MoSi2 (I4/mmm, tetragonal), suspended (001)-oriented film, 1.17 nm in thickness,, 9 atomic layers, Si termination top and bottom, bulk-truncated d_12(Si–Mo) = 1.29 Å, ordered N adatoms (9.7 nm⁻²) on the top face only, 300 K, I ∥ [010] | r²SCAN (remark: not checked against measurements) | ballistic electrical conductance per unit transverse length 4.88 G₀/nm | conductance per unit cross-section in the ballistic limit 0.323 ×10¹⁵ S/m² | ballistic conductance per unit area relative to bulk 2.98 | conductivity relative to bulk at the same constant relaxation time 1.88 | G_bal/G_bal,clean along the same crystal direction 1.44
Pd2Si (P-62m, hexagonal), suspended (0001)-oriented film, 0.19 nm in thickness,, 1 atomic layer, both faces Pd/Si-terminated and cut 1.75 Å above the next Pd/Si layer, T = 300 K, current along [11-20] | PBEsol + non-self-consistent spin-orbit coupling on rescaled r²SCAN geometries (remark: not checked against measurements) | ballistic conductance per unit width at E − E_F = +0.1 eV 3.81 G₀/nm
CuAl2 (I4/mcm, tetragonal), suspended (100)-oriented film, 1.1 nm in thickness,, atomic layers: 11, termination: Al on both faces, as-cut spacing to next Al layer: 1.09 Å, adsorbate: ordered H on top face, coverage: 3.5 atoms/nm², temperature: 300 K, transport direction: [001] | PBEsol on rescaled r²SCAN geometries (remark: not checked against measurements; partly reconstructed from the ideal cut) | ballistic conductance per unit width at E − E_F = -0.2 eV 11.6 G₀/nm | ballistic conductance per unit width at E − E_F = -0.1 eV 12.3 G₀/nm | ballistic conductance per unit width at E − E_F = +0.1 eV 10.7 G₀/nm | ballistic conductance per unit width at E − E_F = +0.2 eV 10.2 G₀/nm
CoSi (P213), free-standing 1.75 nm thick (100) film, 32 atomic layers, both faces Co/Si-terminated and cut 0.87 Å above the next Co/Si layer, with 5.2 N atoms/nm² adsorbed in an ordered layer on the top face, 300 K, current along the more conductive in-plane <100> axis | r²SCAN (remark: not checked against measurements; magnetic here, unlike the bulk, perhaps spuriously; functionals differ widely on its moments) | ballistic conductance per unit width at E − E_F = -0.2 eV 4.20 G₀/nm | ballistic conductance per unit width at E − E_F = -0.1 eV 2.66 G₀/nm | ballistic conductance per unit width at E − E_F = +0.1 eV 3.87 G₀/nm | ballistic conductance per unit width at E − E_F = +0.2 eV 4.10 G₀/nm
NbAs (I41md), free-standing 0.69 nm thick (100) film, 4 atomic layers, with 2.4 N atoms/nm² adsorbed in an ordered layer on the top face, 300 K, current along [001] | RPBE on rescaled r²SCAN geometries (remark: not checked against measurements; functionals differ widely on its moments) | ballistic electrical conductance per unit transverse length 0.810 G₀/nm | conductance per unit cross-section in the ballistic limit 0.0898 ×10¹⁵ S/m² | ballistic conductance per unit area relative to bulk 4.05 | conductivity relative to bulk at the same constant relaxation time 1.16 | percentage of ballistic conductance carried by majority-spin electrons 56 % | G_bal/G_bal,clean along the same crystal direction 0.377
TaN (Fm-3m, cubic), suspended (111)-oriented film, 0.64 nm in thickness,, 5-atomic-layer slab, Ta termination on both surfaces, 300 K, current ∥ [1-21] | r²SCAN (remark: not checked against measurements) | ballistic electrical conductance per unit transverse length 5.75 G₀/nm | conductance per unit cross-section in the ballistic limit 0.701 ×10¹⁵ S/m² | ballistic conductance per unit area relative to bulk 0.424 | conductivity relative to bulk at the same constant relaxation time 0.198
Os2Al3 (I4/mmm, tetragonal), suspended (110)-oriented film, 0.44 nm in thickness,, 2-layer slab at 300 K, current in the [1-1-1] direction | PBEsol + non-self-consistent spin-orbit coupling on rescaled r²SCAN geometries (remark: not checked against measurements) | ballistic conductance per unit width at E − E_F = -0.2 eV 2.76 G₀/nm | ballistic conductance per unit width at E − E_F = -0.1 eV 2.89 G₀/nm | ballistic conductance per unit width at E − E_F = +0.1 eV 1.69 G₀/nm | ballistic conductance per unit width at E − E_F = +0.2 eV 1.31 G₀/nm
OsSi (Pm-3m, cubic), suspended (110)-oriented film, 0.83 nm in thickness,, 4-layer slab at 300 K, current in the [001] direction | PBEsol on rescaled r²SCAN geometries (remark: not checked against measurements) | ballistic conductance per unit width at E − E_F = -0.2 eV 8.59 G₀/nm | ballistic conductance per unit width at E − E_F = -0.1 eV 8.01 G₀/nm | ballistic conductance per unit width at E − E_F = +0.1 eV 8.76 G₀/nm | ballistic conductance per unit width at E − E_F = +0.2 eV 8.31 G₀/nm
Nb3Al (Pm-3n), free-standing 0.72 nm thick (100) film, 5 atomic layers, both faces Al/Nb-terminated, 300 K, current along the less conductive in-plane <100> axis | PBEsol on rescaled r²SCAN geometries (remark: not checked against measurements; functionals differ widely on its moments) | ballistic electrical conductance per unit transverse length 5.20 G₀/nm | conductance per unit cross-section in the ballistic limit 0.568 ×10¹⁵ S/m² | ballistic conductance per unit area relative to bulk 0.587 | conductivity relative to bulk at the same constant relaxation time 0.528
W2N (I41/amd, tetragonal), suspended (101)-oriented film, 0.75 nm in thickness,, 12 atomic layers thick, W termination on both surfaces, each cut 0.94 Å above the underlying N/W plane, T = 300 K, I ∥ [010] | PBEsol + non-self-consistent spin-orbit coupling on rescaled r²SCAN geometries (remark: not checked against measurements; functionals differ widely on its moments) | ballistic electrical conductance per unit transverse length 5.18 G₀/nm | conductance per unit cross-section in the ballistic limit 0.534 ×10¹⁵ S/m² | ballistic conductance per unit area relative to bulk 0.601 | conductivity relative to bulk at the same constant relaxation time 0.411
TiSi2 (Cmcm, orthorhombic), suspended (110)-oriented film, 0.8 nm in thickness,, 14 atomic layers, symmetric Si termination, as-cut d_12 = 0.40 Å to the subsurface Si layer, T = 300 K, I ∥ [1-10] | PBEsol on rescaled r²SCAN geometries (remark: not checked against measurements) | ballistic conductance per unit width at E − E_F = -0.2 eV 2.96 G₀/nm | ballistic conductance per unit width at E − E_F = -0.1 eV 3.28 G₀/nm | ballistic conductance per unit width at E − E_F = +0.1 eV 3.08 G₀/nm | ballistic conductance per unit width at E − E_F = +0.2 eV 2.37 G₀/nm
Ag (Fm-3m), free-standing 1.19 nm thick (111) film, 5 atomic layers, with 6.9 N atoms/nm² adsorbed in an ordered layer on the top face, 300 K, current along [1-21] | r²SCAN (remark: not checked against measurements; magnetic here, unlike the bulk, perhaps spuriously; functionals differ widely on its moments; the adsorbed layer is unstable against desorbing as molecules) | ballistic conductance per unit width at E − E_F = -0.2 eV 8.86 G₀/nm | ballistic conductance per unit width at E − E_F = -0.1 eV 8.75 G₀/nm | ballistic conductance per unit width at E − E_F = +0.1 eV 9.75 G₀/nm | ballistic conductance per unit width at E − E_F = +0.2 eV 9.17 G₀/nm
Cu3Al (Pmmn), free-standing 1.16 nm thick (010) film, with the a axis shorter than b, 9 atomic layers, both faces Al/Cu-terminated, 300 K, current along [100] | RPBE on rescaled r²SCAN geometries (remark: not checked against measurements) | ballistic conductance per unit width at E − E_F = -0.2 eV 14.6 G₀/nm | ballistic conductance per unit width at E − E_F = -0.1 eV 14.2 G₀/nm | ballistic conductance per unit width at E − E_F = +0.1 eV 13.3 G₀/nm | ballistic conductance per unit width at E − E_F = +0.2 eV 13.2 G₀/nm
TaAs (I41md), free-standing 2.93 nm thick (001) film, 20 atomic layers, unlike faces with the top one Ta-terminated, 300 K, current along the more conductive in-plane <100> axis | RPBE on rescaled r²SCAN geometries (remark: not checked against measurements) | ballistic conductance per unit width at E − E_F = -0.2 eV 11.7 G₀/nm | ballistic conductance per unit width at E − E_F = -0.1 eV 10.6 G₀/nm | ballistic conductance per unit width at E − E_F = +0.1 eV 5.80 G₀/nm | ballistic conductance per unit width at E − E_F = +0.2 eV 5.69 G₀/nm
Nb (Im-3m, cubic), suspended (110)-oriented film, 1.17 nm in thickness,, 5 atomic planes, ordered array of 6.4 N adatoms per nm² on the upper surface, at 300 K, current flow in the [001] direction | PBEsol on rescaled r²SCAN geometries (remark: not checked against measurements; functionals differ widely on its moments) | ballistic conductance per unit width at E − E_F = -0.2 eV 20.3 G₀/nm | ballistic conductance per unit width at E − E_F = -0.1 eV 20.7 G₀/nm | ballistic conductance per unit width at E − E_F = +0.1 eV 19.2 G₀/nm | ballistic conductance per unit width at E − E_F = +0.2 eV 18.3 G₀/nm
PtAl (P213), free-standing 0.73 nm thick (100) film, 6 atomic layers, both faces Al/Pt-terminated and cut 0.92 Å above the next Al/Pt layer, with 4.2 N atoms/nm² adsorbed in an ordered layer on the top face, 300 K, current along the more conductive in-plane <100> axis | RPBE on rescaled r²SCAN geometries (remark: not checked against measurements) | ballistic electrical conductance per unit transverse length 3.42 G₀/nm | conductance per unit cross-section in the ballistic limit 0.358 ×10¹⁵ S/m² | ballistic conductance per unit area relative to bulk 1.54 | conductivity relative to bulk at the same constant relaxation time 1.34 | G_bal/G_bal,clean along the same crystal direction 0.747
Ta2N (P-3m1, trigonal), suspended (0001)-oriented film, 3.92 nm in thickness,, 24 atomic layers thick, terminated on each side by Ta 1.26 Å above the next N plane before relaxation, current in the [11-20] direction at 300 K | PBEsol + non-self-consistent spin-orbit coupling on rescaled r²SCAN geometries (remark: not checked against measurements) | ballistic conductance per unit width at E − E_F = -0.2 eV 30.6 G₀/nm | ballistic conductance per unit width at E − E_F = -0.1 eV 25.7 G₀/nm | ballistic conductance per unit width at E − E_F = +0.1 eV 28.0 G₀/nm | ballistic conductance per unit width at E − E_F = +0.2 eV 28.2 G₀/nm
TaC (Fm-3m, cubic), suspended (111)-oriented film, 2.97 nm in thickness,, 23-atomic-layer slab, Ta termination on both surfaces, 300 K, current ∥ [1-21] | r²SCAN (remark: not checked against measurements) | ballistic conductance per unit width at E − E_F = -0.2 eV 22.8 G₀/nm | ballistic conductance per unit width at E − E_F = -0.1 eV 21.8 G₀/nm | ballistic conductance per unit width at E − E_F = +0.1 eV 19.3 G₀/nm | ballistic conductance per unit width at E − E_F = +0.2 eV 22.3 G₀/nm
ZrSi2 (Cmcm, orthorhombic), suspended (010)-oriented film, 1.73 nm in thickness,, 11 atomic layers thick, terminated on each side by Si 2.14 Å above the next Zr plane before relaxation, current in the [100] direction at 300 K | r²SCAN (remark: not checked against measurements) | ballistic electrical conductance per unit transverse length 12.0 G₀/nm | conductance per unit cross-section in the ballistic limit 0.534 ×10¹⁵ S/m² | ballistic conductance per unit area relative to bulk 1.61 | conductivity relative to bulk at the same constant relaxation time 1.32
Cu2Al3 (P-3m1), free-standing 0.2 nm thick (11-20) film, 1 atomic layer, 300 K, current along [1-100] | r²SCAN (remark: not checked against measurements) | ballistic conductance per unit width at E − E_F = -0.2 eV 2.91 G₀/nm | ballistic conductance per unit width at E − E_F = -0.1 eV 2.71 G₀/nm | ballistic conductance per unit width at E − E_F = +0.1 eV 2.18 G₀/nm | ballistic conductance per unit width at E − E_F = +0.2 eV 1.81 G₀/nm
Ta2Si (I4/mcm, tetragonal), suspended (100)-oriented film, 1.03 nm in thickness,, 10-atomic-layer slab, Si termination on both surfaces, 300 K, current ∥ [001] | PBEsol on rescaled r²SCAN geometries (remark: not checked against measurements) | ballistic electrical conductance per unit transverse length 7.10 G₀/nm | conductance per unit cross-section in the ballistic limit 0.537 ×10¹⁵ S/m² | ballistic conductance per unit area relative to bulk 1.07 | conductivity relative to bulk at the same constant relaxation time 1.19
Os (P63/mmc, hexagonal), suspended (0001)-oriented film, 1.08 nm in thickness,, 5 atomic planes, ordered array of 7.7 F adatoms per nm² on the upper surface, at 300 K, current flow in the [1-100] direction | PBEsol + non-self-consistent spin-orbit coupling on rescaled r²SCAN geometries (remark: not checked against measurements) | ballistic electrical conductance per unit transverse length 17.1 G₀/nm | conductance per unit cross-section in the ballistic limit 1.23 ×10¹⁵ S/m² | ballistic conductance per unit area relative to bulk 1.13 | conductivity relative to bulk at the same constant relaxation time 0.772 | G_bal/G_bal,clean along the same crystal direction 0.816
OsAl (Pm-3m), free-standing 1.06 nm thick (110) film, 5 atomic layers, 300 K, current along [1-10] | RPBE on rescaled r²SCAN geometries (remark: not checked against measurements) | ballistic electrical conductance per unit transverse length 12.3 G₀/nm | conductance per unit cross-section in the ballistic limit 0.889 ×10¹⁵ S/m² | ballistic conductance per unit area relative to bulk 0.667 | conductivity relative to bulk at the same constant relaxation time 0.506
Ni2Si (Pnma), free-standing 1.23 nm thick (100) film, 30 atomic layers, both faces Ni-terminated and cut 0.63 Å above the next Ni layer, 300 K, current along [010] | PBEsol on rescaled r²SCAN geometries (remark: not checked against measurements) | ballistic electrical conductance per unit transverse length 8.33 G₀/nm | conductance per unit cross-section in the ballistic limit 0.524 ×10¹⁵ S/m² | ballistic conductance per unit area relative to bulk 0.793 | conductivity relative to bulk at the same constant relaxation time 0.578